{"formula": "Ag2Ga2Se3S", "sg": "C2", "xc": "r2SCAN", "lattice thermal conductivity in its best direction at 300 K by the Boltzmann equation in r2SCAN [W/(m K)]": 0.64}
{"formula": "Mg4ZnO5", "sg": "I4/m", "case": "temperature: 300", "xc": "r²SCAN+rVV10", "lattice thermal conductivity in its best direction at 300 K by the Boltzmann equation in r2SCAN [W/(m K)]": 20.32, "mean lattice thermal conductivity with one isotope of each element at 300 K by the Boltzmann equation in r2SCAN [W/(m K)]": 20.69, "share of the heat-carrying phonons' scattering that is by four-phonon collisions at 300 K by the Boltzmann equation in r2SCAN [%]": 6.8, "free path beyond which half of the heat is carried at 300 K by the Boltzmann equation in r2SCAN [nm]": 99.4, "lattice thermal conductivity along a at 300 K by the Boltzmann equation in r2SCAN [W/(m K)]": 19.78, "lattice thermal conductivity along b at 300 K by the Boltzmann equation in r2SCAN [W/(m K)]": 19.78}